Computed values

[r2SCAN+rVV10] hydroxylated monoclinic HfO2(-111), with 2.3 terminal OH and 2.3 bridging OH per nm², C atom (in C7H11HfN; bonded to H, 2 C and Hf; one of 5 alike) of the adsorbed product of the step O-H* + O-Hf(C5H5)(NMe2)2* → (O)2Hf(C5H5)(NMe2)* + HNMe2 (earlier: HfCp(NMe2)3 binds at O-H and loses NMe2 as HNMe2), coverage 0.76 per nm² (remark: the product may have lower forms): internuclear distance of the carbon-hydrogen bond = 1.08 angstrom, length of the shortest carbon–carbon bond = 1.41 angstrom, d_max(C–C) = 1.42 angstrom, internuclear distance of the carbon-hafnium bond = 2.56 angstrom, height z (z = 0 at the top heavy atom of the adsorbate-free surface) = 1.9 angstrom
[r2SCAN+rVV10] gaseous triisopropylaluminium (Al(iPr)3), C atom (bonded to H, 2 C and Al; one of 3 alike), molecule in isolation: internuclear distance of the carbon-hydrogen bond = 1.10 angstrom, length of the shortest carbon–carbon bond = 1.53 angstrom, d_max(C–C) = 1.54 angstrom, internuclear distance of the carbon-aluminum bond = 1.98 angstrom
[r2SCAN+rVV10] 0.25 ML O(fcc)/Ir(111)-(2×2), C atom (in C6H15O3Si; bonded to 3 H and C; 2.7 Å above the adsorbate-free surface's top heavy atom) of reacted Si(OEt)4 (split into C6H15O3Si (on Ir and O) and C2H5O (on Ir)), areal coverage of 0.98 per square nanometer (remark: other products may be lower): internuclear distance of the carbon-hydrogen bond = 1.09 angstrom, C–C bond length = 1.51 angstrom
[r2SCAN+rVV10] Si(100)-(2×1), with one H on each dimer atom, C atom (in C11H21O2; bonded to H and 2 C) of reacted 2,2,6,6-tetramethyl-3,5-heptanedione (enol) (turned into C11H21O2 (with H from the slab, on Si)), coverage 0.42 per nm² (remark: other products may be lower): internuclear distance of the carbon-hydrogen bond = 1.08 angstrom, length of the shortest carbon–carbon bond = 1.34 angstrom, d_max(C–C) = 1.50 angstrom, height z (z = 0 at the top heavy atom of the adsorbate-free surface) = 3.5 angstrom
[r2SCAN+rVV10] TMS-functionalized α-cristobalite SiO2(101) with 2.4 O-TMS and 2.4 OH per nm², surface C atom (bonded to 3 H, and to F of the adsorbate; 0.9 Å below the adsorbate-free surface's top heavy atom) beside reacted XeF2 (split into Xe (with no bond to the surface), F (on Si) and CH3F (with CH3 from the slab, with no bond to the surface)), areal coverage of 0.61 per square nanometer (remark: one of several forms of this termination; other products may be lower): internuclear distance of the carbon-hydrogen bond = 1.09 angstrom, length of the C-F bond to the adsorbed species = 1.41 angstrom
[HSE06 at r2SCAN's lattice] α-Al2O3, carbon substitutional on oxygen neighboring hydrogen at an interstitial site (C(O)–H(i)), C1 geometry, q = +1: C–H bond length at the defect = 1.077 angstrom
[r2SCAN+rVV10] pristine am-InGaZnO4 surface, C atom (in C6H15InN; bonded to 2 H, C and In) of reacted (3-dimethylaminopropyl)dimethylindium (split into C6H15InN (on O) and CH3 (on In)), areal coverage of 0.86 per square nanometer (remark: one small patch, and a learned potential made the glass; other products may be lower): internuclear distance of the carbon-hydrogen bond = 1.09 angstrom, C–C bond length = 1.53 angstrom, internuclear distance of the carbon-indium bond = 2.18 angstrom, height z (z = 0 at the top heavy atom of the adsorbate-free surface) = 2.4 angstrom
[r2SCAN+rVV10] gaseous tetrakis(diethylamido)zirconium (Zr(NEt2)4), C atom (bonded to 3 H and C; one of 8 alike), molecule in isolation: internuclear distance of the carbon-hydrogen bond = 1.09 angstrom, C–C bond length = 1.53 angstrom
[r2SCAN+rVV10] gaseous difluoromethane (CH2F2), C atom (bonded to 2 H and 2 F), molecule in isolation: internuclear distance of the carbon-hydrogen bond = 1.09 angstrom, internuclear distance of the carbon-fluorine bond = 1.36 angstrom
[r2SCAN+rVV10] amorphous Si3N4 bearing 4.3 NH2 groups and 4.3 NH groups per square nanometer, C atom (in C3H9Si; bonded to 3 H and Si; one of 3 alike) of the adsorbed product of the step N-H* + SiMe3(NMe2) → N-SiMe3* + HNMe2, areal coverage of 0.86 per square nanometer (remark: one small patch, and a learned potential made the glass; the surface is metastable, as it has a lower form; the product may have lower forms): internuclear distance of the carbon-hydrogen bond = 1.09 angstrom, internuclear distance of the carbon-silicon bond = 1.87 angstrom, height z (z = 0 at the top heavy atom of the adsorbate-free surface) = 1.7 angstrom
[r2SCAN+rVV10] gaseous (1,3-cyclohexadiene)(methylcyclopentadienyl)iridium (Ir(MeCp)(chd)), C atom (bonded to H, 2 C and Ir; C-C 1.44 to 1.52 Å, C-Ir 2.13 Å; one of 2 alike), molecule in isolation: internuclear distance of the carbon-hydrogen bond = 1.09 angstrom
[HSE06 at r2SCAN's lattice] 4H-SiC, native carbon interstitial neighboring hydrogen at an interstitial site (C(i)–H(i)), 4H, q = -1, C1 defect symmetry (remark: further local modes may be missing): C–H bond length at the defect = 1.090 angstrom
[r2SCAN+rVV10] bare W(110) surface, C atom (bonded to 3 H and C; one of 2 alike) of intact adsorbed tricarbonyl(2,3-dimethylbutadiene)ruthenium, areal coverage of 0.88 per square nanometer (remark: at best metastable, as a reacted form is lower): internuclear distance of the carbon-hydrogen bond = 1.09 angstrom, C–C bond length = 1.50 angstrom, height z (z = 0 at the top heavy atom of the adsorbate-free surface) = 4.8 angstrom
[r2SCAN+rVV10] bare GaAs(110), C atom (bonded to H, N and C; one of 2 alike) of intact adsorbed pyridine, coverage 0.74 per nm²: internuclear distance of the carbon-hydrogen bond = 1.08 angstrom, internuclear distance of the carbon-nitrogen bond = 1.34 angstrom, C–C bond length = 1.38 angstrom, height z (z = 0 at the top heavy atom of the adsorbate-free surface) = 1.9 angstrom
[r2SCAN+rVV10] clean NiSi(010) (Pnma setting, b the shortest axis), C atom (bonded to H and 2 C, and to Si of the surface) of intact adsorbed thiophene, areal coverage of 0.89 per square nanometer (remark: the thin slab distorts; the surface is metastable, as it has a lower form): internuclear distance of the carbon-hydrogen bond = 1.09 angstrom, length of the shortest carbon–carbon bond = 1.51 angstrom, d_max(C–C) = 1.56 angstrom, bond length between adsorbate C and surface Si = 1.94 angstrom, height z (z = 0 at the top heavy atom of the adsorbate-free surface) = 1.8 angstrom
[r2SCAN+rVV10] bare Ru(0001) surface, C atom (in CH3Ga; bonded to 3 H and Ga) of reacted GaMe3 (split into CH3Ga (on Ru) and 2 × CH3 (on Ru)), areal coverage of 0.99 per square nanometer (remark: other products may be lower): internuclear distance of the carbon-hydrogen bond = 1.09 angstrom, internuclear distance of the carbon-gallium bond = 1.95 angstrom, height z (z = 0 at the top heavy atom of the adsorbate-free surface) = 4.0 angstrom